compound; case; method; remark; result
gas-phase reaction Mo(CO)5 + C6H5OH → MoH(OC6H5)(CO)5; "second reactant: a molecular model of a phenolic hydroxyl; surface modeled: an oxidised carbon mask, or a resist"; transition-state theory with Eckart tunneling on ωB97M-V//ωB97X-D3(BJ); not checked against measurements; "log₁₀ of the second-order rate constant (cm³ molecule⁻¹ s⁻¹) in the infinite-pressure limit at 100 °C -26.1; log₁₀ of the second-order rate constant (cm³ molecule⁻¹ s⁻¹) in the infinite-pressure limit at 200 °C -23.9; log₁₀ of the second-order rate constant (cm³ molecule⁻¹ s⁻¹) in the infinite-pressure limit at 300 °C -22.3; log₁₀ of the second-order rate constant (cm³ molecule⁻¹ s⁻¹) in the infinite-pressure limit at 400 °C -21.2"
gas-phase oxidative addition of NH₃ to Ru(C₆H₆) to form RuH(C₆H₆)(NH₂); -; transition-state theory with Eckart tunneling on CCSD(T)//ωB97X-D3(BJ) (ωB97X-V for some structures); "the same calculation in ωB97M-V missed its lab check on rates; needs a change of spin, so may be far slower; may be far slower at low pressure; its basis overbinds saddles with such heavy atoms, so the barrier is probably too low"; "log10 k (k in cm³ molecule⁻¹ s⁻¹, 100 °C, triplet path, high-pressure limit) -12.7; log10 k (k in cm³ molecule⁻¹ s⁻¹, 200 °C, triplet path, high-pressure limit) -12.6; log10 k (k in cm³ molecule⁻¹ s⁻¹, 300 °C, triplet path, high-pressure limit) -12.5; log10 k (k in cm³ molecule⁻¹ s⁻¹, 400 °C, triplet path, high-pressure limit) -12.4"
the gas-phase protolysis ScCl3 + HCOOH → Sc(HCOO)Cl2 + HCl; -; transition-state theory with Eckart tunneling on PW6B95-D3(BJ)//ωB97X-D3(BJ); "the same calculation in ωB97M-V missed its lab check on rates; in ωB97M-V at 300 °C it's limited by collisions, so only an upper bound; overstated, as the saddle lies below the reactants"; "log₁₀ of the second-order rate constant (cm³ molecule⁻¹ s⁻¹) in the infinite-pressure limit at 100 °C -9.4; log₁₀ of the second-order rate constant (cm³ molecule⁻¹ s⁻¹) in the infinite-pressure limit at 200 °C -9.4; log₁₀ of the second-order rate constant (cm³ molecule⁻¹ s⁻¹) in the infinite-pressure limit at 300 °C -9.4; log₁₀ of the second-order rate constant (cm³ molecule⁻¹ s⁻¹) in the infinite-pressure limit at 400 °C -9.7"
abstraction reaction BBr₃ + SiH₃ → BBr₂ + SiH₃Br in the gas phase; -; transition-state theory with Eckart tunneling on ωB97M-V//ωB97X-D3(BJ); -; "log₁₀ of the second-order rate constant (cm³ molecule⁻¹ s⁻¹) in the infinite-pressure limit at 100 °C -18.0; log₁₀ of the second-order rate constant (cm³ molecule⁻¹ s⁻¹) in the infinite-pressure limit at 200 °C -17.1; log₁₀ of the second-order rate constant (cm³ molecule⁻¹ s⁻¹) in the infinite-pressure limit at 300 °C -16.5; log₁₀ of the second-order rate constant (cm³ molecule⁻¹ s⁻¹) in the infinite-pressure limit at 400 °C -16.0"
gas-phase abstraction Ru(cymene)(chd) + H → Ru(cyclo[CH2CHCHCHCHCH])(cymene) + H2; chd: 1,3-cyclohexadiene, cymene: p-cymene; transition-state theory with Eckart tunneling on PBE0-D3(BJ)//ωB97X-D3(BJ); not checked against measurements; "log₁₀ of the second-order rate constant (cm³ molecule⁻¹ s⁻¹) in the infinite-pressure limit at 100 °C -11.3; log₁₀ of the second-order rate constant (cm³ molecule⁻¹ s⁻¹) in the infinite-pressure limit at 200 °C -11.2; log₁₀ of the second-order rate constant (cm³ molecule⁻¹ s⁻¹) in the infinite-pressure limit at 300 °C -11.1; log₁₀ of the second-order rate constant (cm³ molecule⁻¹ s⁻¹) in the infinite-pressure limit at 400 °C -11.1"
gas-phase abstraction Rh(C2H4)2(acac) + CH3 → Rh(CH3C(O)CHC(CH2)O)(C2H4)2 + CH4; acac: acetylacetonate; transition-state theory with Eckart tunneling on PW6B95-D3(BJ)//ωB97X-D3(BJ); not checked against measurements; "log₁₀ of the second-order rate constant (cm³ molecule⁻¹ s⁻¹) in the infinite-pressure limit at 100 °C -16.1; log₁₀ of the second-order rate constant (cm³ molecule⁻¹ s⁻¹) in the infinite-pressure limit at 200 °C -15.4; log₁₀ of the second-order rate constant (cm³ molecule⁻¹ s⁻¹) in the infinite-pressure limit at 300 °C -15.0; log₁₀ of the second-order rate constant (cm³ molecule⁻¹ s⁻¹) in the infinite-pressure limit at 400 °C -14.6"
gas-phase reaction Si(OCH3)3(CH2CH2CH3) + SiH(OSiH3)3 → SiH(OCH3)2(CH2CH2CH3) + Si(OCH3)(OSiH3)3; "second reactant: a molecular model of a hydride; surface modeled: silica"; transition-state theory with Eckart tunneling on PBE0-D3(BJ)//ωB97X-D3(BJ); not checked against measurements; "log₁₀ of the second-order rate constant (cm³ molecule⁻¹ s⁻¹) in the infinite-pressure limit at 100 °C -27.8; log₁₀ of the second-order rate constant (cm³ molecule⁻¹ s⁻¹) in the infinite-pressure limit at 200 °C -25.6; log₁₀ of the second-order rate constant (cm³ molecule⁻¹ s⁻¹) in the infinite-pressure limit at 300 °C -24.1; log₁₀ of the second-order rate constant (cm³ molecule⁻¹ s⁻¹) in the infinite-pressure limit at 400 °C -23.0"
gas-phase reaction Hf(CH3O)3Cp + Si(NH2)4 → Hf(NHSi(NH2)3)(CH3O)3 + CpH; "second reactant: a molecular model of an amino group; surface modeled: silicon nitride"; transition-state theory with Eckart tunneling on PBE0-D3(BJ)//ωB97X-D3(BJ); "not checked against measurements; another of the model's groups binds in the highest saddle, which may lie too low"; "log₁₀ of the second-order rate constant (cm³ molecule⁻¹ s⁻¹) in the infinite-pressure limit at 100 °C -22.5; log₁₀ of the second-order rate constant (cm³ molecule⁻¹ s⁻¹) in the infinite-pressure limit at 200 °C -21.2; log₁₀ of the second-order rate constant (cm³ molecule⁻¹ s⁻¹) in the infinite-pressure limit at 300 °C -20.3; log₁₀ of the second-order rate constant (cm³ molecule⁻¹ s⁻¹) in the infinite-pressure limit at 400 °C -19.6"
the gas-phase abstraction SiH3Cl + H → SiH3 + HCl; -; transition-state theory with Eckart tunneling on r²SCAN-D4//ωB97X-D3(BJ); a lower saddle may exist; "log₁₀ of the second-order rate constant (cm³ molecule⁻¹ s⁻¹) in the infinite-pressure limit at 100 °C -17.6; log₁₀ of the second-order rate constant (cm³ molecule⁻¹ s⁻¹) in the infinite-pressure limit at 200 °C -16.1; log₁₀ of the second-order rate constant (cm³ molecule⁻¹ s⁻¹) in the infinite-pressure limit at 300 °C -15.0; log₁₀ of the second-order rate constant (cm³ molecule⁻¹ s⁻¹) in the infinite-pressure limit at 400 °C -14.3"
the gas-phase reaction SiCl(CH3)3 + Si(OH)(OSiH3)3 → Si(CH3)3(OSi(OSiH3)3) + HCl; "second reactant: a molecular model of a lone silanol; surface modeled: silica"; transition-state theory with Eckart tunneling on PBE0-D3(BJ)//ωB97X-D3(BJ); not checked against measurements; "log₁₀ of the second-order rate constant (cm³ molecule⁻¹ s⁻¹) in the infinite-pressure limit at 100 °C -30.6; log₁₀ of the second-order rate constant (cm³ molecule⁻¹ s⁻¹) in the infinite-pressure limit at 200 °C -27.6; log₁₀ of the second-order rate constant (cm³ molecule⁻¹ s⁻¹) in the infinite-pressure limit at 300 °C -25.7; log₁₀ of the second-order rate constant (cm³ molecule⁻¹ s⁻¹) in the infinite-pressure limit at 400 °C -24.3"
gas-phase protolysis MoH2Cp2 + CH3OH → MoH2(CH3O)Cp + CpH; -; transition-state theory with Eckart tunneling on r²SCAN-D4//ωB97X-D3(BJ); the same calculation in ωB97M-V missed its lab check on rates; "log₁₀ of the second-order rate constant (cm³ molecule⁻¹ s⁻¹) in the infinite-pressure limit at 100 °C -32.9; log₁₀ of the second-order rate constant (cm³ molecule⁻¹ s⁻¹) in the infinite-pressure limit at 200 °C -29.0; log₁₀ of the second-order rate constant (cm³ molecule⁻¹ s⁻¹) in the infinite-pressure limit at 300 °C -26.4; log₁₀ of the second-order rate constant (cm³ molecule⁻¹ s⁻¹) in the infinite-pressure limit at 400 °C -24.6"
gas-phase reaction HN(CH3)2 + cyclo[NHSiH2NHSiH2] → CH3N(CH3)SiH2NHSiH2NH2; "second reactant: a molecular model of a silazane ring of two Si; surface modeled: silicon nitride"; transition-state theory with Eckart tunneling on ωB97M-V//ωB97X-D3(BJ); "not checked against measurements; a structure keeps a stray imaginary mode"; "log₁₀ of the second-order rate constant (cm³ molecule⁻¹ s⁻¹) in the infinite-pressure limit at 100 °C -19.9; log₁₀ of the second-order rate constant (cm³ molecule⁻¹ s⁻¹) in the infinite-pressure limit at 200 °C -18.7; log₁₀ of the second-order rate constant (cm³ molecule⁻¹ s⁻¹) in the infinite-pressure limit at 300 °C -18.0; log₁₀ of the second-order rate constant (cm³ molecule⁻¹ s⁻¹) in the infinite-pressure limit at 400 °C -17.4"
abstraction reaction TiF₄ + SiCl₃ → TiF₃ + SiCl₃F in the gas phase; -; transition-state theory with Eckart tunneling on r²SCAN-D4//ωB97X-D3(BJ); not checked against measurements; "log₁₀ of the second-order rate constant (cm³ molecule⁻¹ s⁻¹) in the infinite-pressure limit at 100 °C -18.1; log₁₀ of the second-order rate constant (cm³ molecule⁻¹ s⁻¹) in the infinite-pressure limit at 200 °C -17.3; log₁₀ of the second-order rate constant (cm³ molecule⁻¹ s⁻¹) in the infinite-pressure limit at 300 °C -16.7; log₁₀ of the second-order rate constant (cm³ molecule⁻¹ s⁻¹) in the infinite-pressure limit at 400 °C -16.3"
gas-phase proton-transfer reaction MoF₆ + HI → MoF₅I + HF; -; transition-state theory with Eckart tunneling on CCSD(T)//ωB97X-D3(BJ); "the same calculation in ωB97M-V missed its lab check on rates; its basis overbinds saddles with such heavy atoms, so the barrier is probably too low"; "log₁₀ of the second-order rate constant (cm³ molecule⁻¹ s⁻¹) in the infinite-pressure limit at 100 °C -27.9; log₁₀ of the second-order rate constant (cm³ molecule⁻¹ s⁻¹) in the infinite-pressure limit at 200 °C -24.7; log₁₀ of the second-order rate constant (cm³ molecule⁻¹ s⁻¹) in the infinite-pressure limit at 300 °C -22.5; log₁₀ of the second-order rate constant (cm³ molecule⁻¹ s⁻¹) in the infinite-pressure limit at 400 °C -21.0"
the gas-phase reaction Hf(CH3O)(MeCp)2(CH3) + C6H5OH → Hf(OC6H5)(CH3O)(MeCp)(CH3) + MeCpH; "second reactant: a molecular model of a phenolic hydroxyl; surface modeled: an oxidised carbon mask, or a resist; MeCpH: 1-methylcyclopentadiene"; transition-state theory with Eckart tunneling on PW6B95-D3(BJ)//ωB97X-D3(BJ); "not checked against measurements; part of the path wasn't followed, so the barrier may be higher"; "log₁₀ of the second-order rate constant (cm³ molecule⁻¹ s⁻¹) in the infinite-pressure limit at 100 °C -24.4; log₁₀ of the second-order rate constant (cm³ molecule⁻¹ s⁻¹) in the infinite-pressure limit at 200 °C -22.8; log₁₀ of the second-order rate constant (cm³ molecule⁻¹ s⁻¹) in the infinite-pressure limit at 300 °C -21.7; log₁₀ of the second-order rate constant (cm³ molecule⁻¹ s⁻¹) in the infinite-pressure limit at 400 °C -20.9"
gas-phase reaction Si(CH3)3(N(CH3)2) + SiH3NHSiH3 → Si(CH3)3(N(SiH3)2) + HN(CH3)2; "second reactant: a molecular model of an imide bridge; surface modeled: silicon nitride"; transition-state theory with Eckart tunneling on r²SCAN-D4//ωB97X-D3(BJ); not checked against measurements; "log₁₀ of the second-order rate constant (cm³ molecule⁻¹ s⁻¹) in the infinite-pressure limit at 100 °C -31.8; log₁₀ of the second-order rate constant (cm³ molecule⁻¹ s⁻¹) in the infinite-pressure limit at 200 °C -28.6; log₁₀ of the second-order rate constant (cm³ molecule⁻¹ s⁻¹) in the infinite-pressure limit at 300 °C -26.6; log₁₀ of the second-order rate constant (cm³ molecule⁻¹ s⁻¹) in the infinite-pressure limit at 400 °C -25.1"
gas-phase addition of SiH₂Cl₂ to WOF₄ to form W(SiH₂ClO)ClF₄; -; transition-state theory with Eckart tunneling on CCSD(T)//ωB97X-D3(BJ); "not checked against measurements; may be far slower at low pressure; its basis overbinds saddles with such heavy atoms, so the barrier is probably too low"; "log₁₀ of the second-order rate constant (cm³ molecule⁻¹ s⁻¹) in the infinite-pressure limit at 100 °C -27.9; log₁₀ of the second-order rate constant (cm³ molecule⁻¹ s⁻¹) in the infinite-pressure limit at 200 °C -25.1; log₁₀ of the second-order rate constant (cm³ molecule⁻¹ s⁻¹) in the infinite-pressure limit at 300 °C -23.3; log₁₀ of the second-order rate constant (cm³ molecule⁻¹ s⁻¹) in the infinite-pressure limit at 400 °C -22.0"
the gas-phase addition MoO2Cl2 + SiH4 → MoH(O)(SiH3O)Cl2; -; transition-state theory with Eckart tunneling on CCSD(T)//ωB97X-D3(BJ); "not checked against measurements; may be far slower at low pressure; its basis overbinds saddles with such heavy atoms, so the barrier is probably too low"; "log₁₀ of the second-order rate constant (cm³ molecule⁻¹ s⁻¹) in the infinite-pressure limit at 100 °C -26.6; log₁₀ of the second-order rate constant (cm³ molecule⁻¹ s⁻¹) in the infinite-pressure limit at 200 °C -23.8; log₁₀ of the second-order rate constant (cm³ molecule⁻¹ s⁻¹) in the infinite-pressure limit at 300 °C -21.9; log₁₀ of the second-order rate constant (cm³ molecule⁻¹ s⁻¹) in the infinite-pressure limit at 400 °C -20.6"
the gas-phase silylation Nb(CH3)3Cl2 + Si2H6 → Nb(SiH3)(CH3)3Cl + SiH3Cl; -; transition-state theory with Eckart tunneling on PBE0-D3(BJ)//ωB97X-D3(BJ); not checked against measurements; "log₁₀ of the second-order rate constant (cm³ molecule⁻¹ s⁻¹) in the infinite-pressure limit at 100 °C -38.0; log₁₀ of the second-order rate constant (cm³ molecule⁻¹ s⁻¹) in the infinite-pressure limit at 200 °C -33.3; log₁₀ of the second-order rate constant (cm³ molecule⁻¹ s⁻¹) in the infinite-pressure limit at 300 °C -30.1; log₁₀ of the second-order rate constant (cm³ molecule⁻¹ s⁻¹) in the infinite-pressure limit at 400 °C -27.9"
gas-phase protolysis MoO2Br2 + (CH3)3CNH2 → MoO2((CH3)3CNH)Br + HBr; -; transition-state theory with Eckart tunneling on ωB97M-V//ωB97X-D3(BJ); this method missed its lab check on rates; "log₁₀ of the second-order rate constant (cm³ molecule⁻¹ s⁻¹) in the infinite-pressure limit at 100 °C -20.9; log₁₀ of the second-order rate constant (cm³ molecule⁻¹ s⁻¹) in the infinite-pressure limit at 200 °C -19.8; log₁₀ of the second-order rate constant (cm³ molecule⁻¹ s⁻¹) in the infinite-pressure limit at 300 °C -19.0; log₁₀ of the second-order rate constant (cm³ molecule⁻¹ s⁻¹) in the infinite-pressure limit at 400 °C -18.5"
gas-phase silylation Mo(CH2CHCH2)Cp(CO)2 + SiH4 → Mo(SiH3)Cp(CO)2 + CH3CHCH2; -; transition-state theory with Eckart tunneling on PBE0-D3(BJ)//ωB97X-D3(BJ); "not checked against measurements; part of the path wasn't followed, so the barrier may be higher"; "log₁₀ of the second-order rate constant (cm³ molecule⁻¹ s⁻¹) in the infinite-pressure limit at 100 °C -27.6; log₁₀ of the second-order rate constant (cm³ molecule⁻¹ s⁻¹) in the infinite-pressure limit at 200 °C -24.4; log₁₀ of the second-order rate constant (cm³ molecule⁻¹ s⁻¹) in the infinite-pressure limit at 300 °C -22.4; log₁₀ of the second-order rate constant (cm³ molecule⁻¹ s⁻¹) in the infinite-pressure limit at 400 °C -20.9"
vapor-phase abstraction reaction of MoOCl₃ with hydrogen atoms producing MoOCl₂ and HCl; -; transition-state theory with Eckart tunneling on r²SCAN-D4//ωB97X-D3(BJ); not checked against measurements; "log₁₀ of the second-order rate constant (cm³ molecule⁻¹ s⁻¹) in the infinite-pressure limit at 100 °C -10.2; log₁₀ of the second-order rate constant (cm³ molecule⁻¹ s⁻¹) in the infinite-pressure limit at 200 °C -10.2; log₁₀ of the second-order rate constant (cm³ molecule⁻¹ s⁻¹) in the infinite-pressure limit at 300 °C -10.2; log₁₀ of the second-order rate constant (cm³ molecule⁻¹ s⁻¹) in the infinite-pressure limit at 400 °C -10.2"
gas-phase formation of Ni(CH₂CHCH₂)Cl and SiH₂ClCH₂CHCH₂ from Ni(CH₂CHCH₂)₂ and SiH₂Cl₂ via ligand exchange; -; transition-state theory with Eckart tunneling on PW6B95-D3(BJ)//ωB97X-D3(BJ); not checked against measurements; "log₁₀ of the second-order rate constant (cm³ molecule⁻¹ s⁻¹) in the infinite-pressure limit at 100 °C -25.6; log₁₀ of the second-order rate constant (cm³ molecule⁻¹ s⁻¹) in the infinite-pressure limit at 200 °C -23.4; log₁₀ of the second-order rate constant (cm³ molecule⁻¹ s⁻¹) in the infinite-pressure limit at 300 °C -22.0; log₁₀ of the second-order rate constant (cm³ molecule⁻¹ s⁻¹) in the infinite-pressure limit at 400 °C -20.9"
the gas-phase ligand exchange ReCl5 + Si2H6 → ReHCl4 + SiH3SiH2Cl; -; transition-state theory with Eckart tunneling on PBE0-D3(BJ)//ωB97X-D3(BJ); "not checked against measurements; strong spin-orbit coupling is left out"; "log₁₀ of the second-order rate constant (cm³ molecule⁻¹ s⁻¹) in the infinite-pressure limit at 100 °C -19.9; log₁₀ of the second-order rate constant (cm³ molecule⁻¹ s⁻¹) in the infinite-pressure limit at 200 °C -18.7; log₁₀ of the second-order rate constant (cm³ molecule⁻¹ s⁻¹) in the infinite-pressure limit at 300 °C -17.9; log₁₀ of the second-order rate constant (cm³ molecule⁻¹ s⁻¹) in the infinite-pressure limit at 400 °C -17.4"